Simulation summary

DFT-r2SCAN predicts that Mg2Sn3O8 (space group P63mc, no. 186) has a theoretical density of 5.61 g/cc, an energy relative to competing phases of 67 meV atom⁻¹ and an atomization energy per atom of 4.91 eV/atom.
DFT-r2SCAN predicts that SrSn3S4 (space group R-3m, no. 166) has a magnetic moment of 0.0 μ_B/atom.
Boltzmann equation in r²SCAN gives CaGd4ON4 (space group I4/m, no. 87) a mean fractional phonon linewidth ⟨Γ/ω⟩ at T = 300 K from r²SCAN of 2.2 %.
DFT-r2SCAN gives InSbSe4 (space group P2/m, no. 10) a ¹²¹Sb Mössbauer quadrupole coupling of 2.60 mm/s.
r²SCANh predicts that Ba3SeO6 (space group R-3, no. 148) has a magnetic moment of 0.0 μ_B/atom.
r²SCAN+DMFT at 600 K with a fixed double counting gives Co3Ga (space group P63/mmc) (remark: with mostly assumed scattering) a κ_el (DMFT, PM phase, T = 600 K) of 21.6 W m⁻¹ K⁻¹.
Meep, on r²SCAN predicts that Mg3RuO6 (space group R-3) has a polarization extinction ratio (PER) of the wire grid at 248 nm of 5.1 dB and a WGP transmission T (λ = 248 nm) of 76 %.
DFT-r2SCAN predicts that Sr7Sn(BO3)6 (space group R-3, no. 148) has an elastic shear modulus of 40 GPa and an elastic modulus (E) of 100 GPa.
r²SCAN+rVV10 predicts that a (211)-oriented surface of SrPtGe (space group P213, no. 198) has a surface energy of 1.2 J m-2.
DFT-r2SCAN gives Sr2ZnAl7 (space group P4mm, no. 99) a compression modulus of 60 GPa.
DFT-r2SCAN predicts that Al2MoO6 (space group P42/mnm, no. 136) has a theoretical density of 4.74 g/cc, an energy relative to competing phases of 58 meV atom⁻¹ and an atomization energy per atom of 6.03 eV/atom.
Meep, on r²SCAN with the gap of HSE06 gives K2La2Ti3O10 (space group I4/mmm, no. 139) a metalens zone efficiency at 633 nm of 34.2 %.
DFT-r2SCAN predicts that a (011)-oriented surface of TiMoAs2 (space group Pmc21, no. 26) has a surface energy of 1.3 J m-2.
DFT-r2SCAN gives Y3ZnS2 (space group Immm) a magnetic moment of 0.0 μ_B/atom.
derived from AMSET without the carriers' screening of phonons (r²SCAN's bands fitted to HSE06's, with spin-orbit coupling), and from the phonons' Boltzmann equation (r²SCAN) gives Ag2MgSiSe4 (space group Pc) (temperature: 300) an n-type zT_max at 600 K with κ_lat extrapolated from 300 K of 0.628.
DFT-r2SCAN gives Sr8Sb10O27 (space group R-3) a magnetic moment of 0.0 μ_B/atom.